CrTiSiO5 (C2)
functional: a test of r2SCAN+U's magnetic order (no splitting calculated)
average altermagnetic splitting ⟨ΔE⟩ from HSE06: 0.000 eV

rhombohedral Gd2MgMnO6 (No. 148)
functional: a test of r2SCAN+U's magnetic order (no splitting calculated)
average altermagnetic splitting ⟨ΔE⟩ from HSE06: 0.000 eV

monoclinic CoFe2O2F4 (No. 4)
functional: a test of r2SCAN+U's magnetic order (no splitting calculated)
average altermagnetic splitting ⟨ΔE⟩ from HSE06: 0.000 eV

monoclinic Mn3VPN5 (No. 4)
functional: a test of r2SCAN's magnetic order (no splitting calculated)
average altermagnetic splitting ⟨ΔE⟩ from HSE06: 0.000 eV

tetragonal MnO2 (No. 84)
functional: a study of an altermagnet's splitting in HSE06 (with r2SCAN+U's k-mesh correction)
average altermagnetic splitting ⟨ΔE⟩ from HSE06: 0.042 eV

monoclinic Fe3VS4 (No. 9)
functional: a study of an altermagnet's splitting in HSE06 (with r2SCAN+rVV10's k-mesh correction)
remark: from a coarse k-mesh
average altermagnetic splitting ⟨ΔE⟩ from HSE06: 0.047 eV

AgMgPtO4 (Imma)
functional: a test of r2SCAN's magnetic order (no splitting calculated)
average altermagnetic splitting ⟨ΔE⟩ from HSE06: 0.000 eV

Ni2MnF6 (P42/mnm)
functional: a study of an altermagnet's splitting in HSE06 (with PBEsol's k-mesh correction)
remark: from a coarse k-mesh
average altermagnetic splitting ⟨ΔE⟩ from HSE06: 0.060 eV

orthorhombic Li2MnOSe (No. 74)
functional: a test of r2SCAN's magnetic order (no splitting calculated)
average altermagnetic splitting ⟨ΔE⟩ from HSE06: 0.000 eV

Ag2Cu2O3 (I41/amd)
functional: a test of r2SCAN's magnetic order (no splitting calculated)
average altermagnetic splitting ⟨ΔE⟩ from HSE06: 0.000 eV

Ca2FeGaO5 (Ima2)
functional: a study of an altermagnet's splitting in HSE06 (with r2SCAN's k-mesh correction)
average altermagnetic splitting ⟨ΔE⟩ from HSE06: 0.007 eV

monoclinic Ni4CrCl10 (No. 12)
functional: a test of r2SCAN+U+rVV10's magnetic order (no splitting calculated)
average altermagnetic splitting ⟨ΔE⟩ from HSE06: 0.000 eV